Calculated properties

1. gas-phase dissociative electron attachment e⁻ + MoMe(CO)3 → Mo(CO)3⁻ + CH3: B2GP-PLYP-D3(BJ)//ωB97X-D3(BJ) (remark: not checked against measurements) minimum energy thermochemically required for the reaction at 0 K 0.20 eV
2. gas-phase EI fragmentation pathway Pd(OH)2 + e⁻ → [Pd(OH)]⁺ + OH + 2e⁻: CCSD(T)//ωB97X-D3(BJ) (remark: not checked against measurements) minimum energy thermochemically required for the reaction at 0 K 11.51 eV
3. reaction TaS2(g) + e⁻ → TaS⁺(g) + S⁻(g) + e⁻: r2SCAN-D4//ωB97X-D3(BJ) (remark: not checked against measurements; a ground state's spin is unsure) minimum energy thermochemically required for the reaction at 0 K 10.77 eV
4. gas-phase dissociative electron attachment e⁻ + La(SMe)3 → La(SMe)2⁻ (rearranged) + SMe: r2SCAN-D4//ωB97X-D3(BJ) (remark: not checked against measurements) minimum energy thermochemically required for the reaction at 0 K 2.87 eV
5. gas-phase dissociative ionization e⁻ + InHMe → InMe + H⁺ + 2 e⁻: r2SCAN-D4//ωB97X-D3(BJ) (remark: not checked against measurements) minimum energy thermochemically required for the reaction at 0 K 15.12 eV
6. gas-phase dissociative ionization e⁻ + YCl2(OiPr) → YCl(OiPr)⁺ + Cl + 2 e⁻: PBE0-D3(BJ)//ωB97X-D3(BJ) (remark: not checked against measurements) minimum energy thermochemically required for the reaction at 0 K 11.08 eV
7. dissociative (e,2e) ionization of gas-phase Mo(CO)2(PF3) to CO⁺ and neutral Mo(CO)(PF3): PBE0-D3(BJ)//ωB97X-D3(BJ) (remark: not checked against measurements; a ground state's spin is unsure) minimum energy thermochemically required for the reaction at 0 K 16.78 eV
8. dissociative attachment process e + PtO(OH)2 → O + Pt(OH)2⁻ in the gas phase: PBE0-D3(BJ)//ωB97X-D3(BJ) (remark: not checked against measurements) minimum energy thermochemically required for the reaction at 0 K 0.62 eV
9. dissociative (e,2e) ionization of gas-phase YH2(NH2) to NH2⁺ and neutral YH2: PBE0-D3(BJ)//ωB97X-D3(BJ) (remark: not checked against measurements) minimum energy thermochemically required for the reaction at 0 K 15.33 eV
10. dissociative attachment process e + SiHFCl → F + SiHCl⁻ in the gas phase: r2SCAN-D4//ωB97X-D3(BJ) (remark: not checked against measurements) minimum energy thermochemically required for the reaction at 0 K 4.02 eV
11. the gas-phase dissociative electron attachment e⁻ + Ge(SiH3)3 → Ge(SiH3)2 + SiH3⁻: ωB97M-V//ωB97X-D3(BJ) (remark: not checked against measurements) minimum energy thermochemically required for the reaction at 0 K 0.86 eV
12. I-atom loss on electron ionization of gaseous SnOI (products: SnO⁺ + I + 2 e⁻): PBE0-D3(BJ)//ωB97X-D3(BJ) (remark: not checked against measurements) minimum energy thermochemically required for the reaction at 0 K 10.43 eV
13. reaction BiOF(g) + e⁻ → BiF⁺(g) + O⁻(g) + e⁻: B2GP-PLYP-D3(BJ)//ωB97X-D3(BJ) (remark: not checked against measurements) minimum energy thermochemically required for the reaction at 0 K 10.69 eV
14. gas-phase dissociative ionization e⁻ + Zn(iBu) → Zn + iBu⁺ (rearranged) + 2 e⁻: B2GP-PLYP-D3(BJ)//ωB97X-D3(BJ) (remark: not checked against measurements) minimum energy thermochemically required for the reaction at 0 K 6.99 eV
15. reaction PO2H(g) + e⁻ → P(O)H⁺(g) + O⁻(g) + e⁻: B2GP-PLYP-D3(BJ)//ωB97X-D3(BJ) (remark: not checked against measurements) minimum energy thermochemically required for the reaction at 0 K 14.71 eV
16. the gas-phase dissociative ionization e⁻ + Cu(NH2)2 → Cu(NH2)⁺ + NH2 + 2 e⁻: r2SCAN-D4//ωB97X-D3(BJ) (remark: not checked against measurements; the double hybrid and the other functionals disagree) minimum energy thermochemically required for the reaction at 0 K 11.03 eV
17. dissociative (e,2e) ionization of gas-phase W(PF3)2 to PF3⁺ and neutral W(PF3): r2SCAN-D4//ωB97X-D3(BJ) (remark: not checked against measurements; a ground state's spin is unsure) minimum energy thermochemically required for the reaction at 0 K 12.84 eV
18. gas-phase dissociative electron attachment e⁻ + BCl2(dmae) → BCl2 + dmae⁻, dmae: 2-dimethylaminoethoxo: r2SCAN-D4//ωB97X-D3(BJ) (remark: not checked against measurements) minimum energy thermochemically required for the reaction at 0 K 4.24 eV
19. gas-phase dissociative ionization e⁻ + Hf(OEt)3 → Hf(OEt)2 + OEt⁺ (rearranged) + 2 e⁻: PBE0-D3(BJ)//ωB97X-D3(BJ) (remark: not checked against measurements) minimum energy thermochemically required for the reaction at 0 K 11.22 eV
20. dissociative (e,2e) ionization of gas-phase SnCl2(AsH3) to AsH3⁺ and neutral SnCl2: B2GP-PLYP-D3(BJ)//ωB97X-D3(BJ) (remark: not checked against measurements) minimum energy thermochemically required for the reaction at 0 K 10.07 eV
21. gas-phase dissociative ionization e⁻ + GeHMe2Cl → GeHMeCl + CH3⁺ + 2 e⁻: CCSD(T)//ωB97X-D3(BJ) (remark: not checked against measurements) minimum energy thermochemically required for the reaction at 0 K 13.26 eV
22. the gas-phase dissociative electron attachment e⁻ + RhH(CO) → RhH⁻ + CO: ωB97M-V//ωB97X-D3(BJ) (remark: not checked against measurements) minimum energy thermochemically required for the reaction at 0 K 1.02 eV
23. gas-phase dissociative electron attachment e⁻ + HfCpMe2 → HfMe2 + Cp⁻: CCSD(T)//ωB97X-D3(BJ) (remark: not checked against measurements; the spin-orbit correction may lower a closed shell slightly too much) minimum energy thermochemically required for the reaction at 0 K 2.57 eV
24. the gas-phase ion-pair formation e⁻ + InHBr2 → InBr2⁺ + H⁻ + e⁻: B2GP-PLYP-D3(BJ)//ωB97X-D3(BJ) (remark: not checked against measurements) minimum energy thermochemically required for the reaction at 0 K 9.95 eV